First-principles data

## GaAl$_2$P$_2$As in Imm2, (010) surface, slab thickness = 5.9 Å
r2SCAN results
ionization energy: 5.68 eV

## HfWO$_4$ in Cmmm, (010) surface, slab thickness = 3.5 Å
LDA results
remark: doubtful: it includes the strain energy of another functional's geometry
surface energy: 1.42 J/m²